First-principles data

formula; space group; theory; result
Zn2SnS4; I-42m; HSE06; "calculated minimum direct band gap 2.82 eV; calculated band-gap energy (incl. SOC) 2.81 eV"
YPt₂ (100) with a platinum (100) overlayer, fit 2; -; r2SCAN+rVV10; "ideal work of separation 4.27 J m-2; smallest cross-interface atomic separation 2.76 angstrom; V_CPD 1.42 eV"
CaIn₂P₂ (0001) with a magnesium (0001) overlayer; -; r2SCAN+rVV10; "smallest cross-interface atomic separation 2.88 angstrom; interface dipole potential -0.478 eV"
titanium diboride (0001) with a protactinium nitride (111) overlayer; -; r2SCAN+rVV10; "ideal work of separation 5.41 J m-2; smallest cross-interface atomic separation 2.42 angstrom; V_CPD -2.98 eV"